First-principles data

Compound; Functional; Remark; log10[k∞(200 °C)/s⁻¹]; log10[k∞(300 °C)/s⁻¹]; log10[k∞(400 °C)/s⁻¹]
gas-phase reaction SnMe3(NHEt) → SnMe3(NH2) + C2H4; transition-state theory on PBE0-D3(BJ); not checked against measurements; -14.3; -9.5; -6.1
gas-phase reaction GaCl2(NiPr2) → GaCl2(NHiPr) + propene; transition-state theory on PBE0-D3(BJ); not checked against measurements; -17.5; -12.1; -8.2
gas-phase reaction SiF3(NHtBu) → SiF3(NH2) + Me2C=CH2; transition-state theory on PBE0-D3(BJ); not checked against measurements; -16.3; -11.0; -7.3
gas-phase reaction SiMe3(NHtBu) → SiMe3(NH2) + Me2C=CH2; transition-state theory on CCSD(T)//PBE0-D3(BJ); not checked against measurements; -19.7; -13.9; -9.9
gas-phase reaction Sn(OEt)4 → SnH(OEt)3 + MeCHO; transition-state theory on r2SCAN-D4//PBE0-D3(BJ); not checked against measurements; -6.0; -2.6; -0.1
gas-phase reaction GeMe3(O2CH) → GeHMe3 + CO2; transition-state theory on CCSD(T)//PBE0-D3(BJ); not checked against measurements; -10.0; -6.0; -3.1
gas-phase reaction Hf(NMe2)3(NEtMe) → Hf(NHMe)(NMe2)3 + C2H4; transition-state theory on ωB97M-V//PBE0-D3(BJ); not checked against measurements; -17.7; -12.3; -8.5
the gas-phase reaction Be(NEt2)2 → BeH(NEt2) + EtN=CHMe; transition-state theory on r2SCAN-D4//PBE0-D3(BJ); "not checked against measurements; the saddle lies below the separated products"; -4.0; -1.0; 1.1
gas-phase reaction InH2(NEt2) → InH2(NHEt) + C2H4; transition-state theory on CCSD(T)//PBE0-D3(BJ); not checked against measurements; -16.8; -11.5; -7.7
gas-phase reaction In(OiPr)3 → In(OH)(OiPr)2 + propene; transition-state theory on r2SCAN-D4//PBE0-D3(BJ); not checked against measurements; -11.0; -6.5; -3.3
the gas-phase reaction Ge(NHMe)4 → GeH(NHMe)3 + HN=CH2; transition-state theory on CCSD(T)//PBE0-D3(BJ); not checked against measurements; -22.0; -15.9; -11.6
gas-phase reaction SiH2Me2 → SiHMe + CH4; transition-state theory on PBE0-D3(BJ); not checked against measurements; -19.0; -13.2; -9.1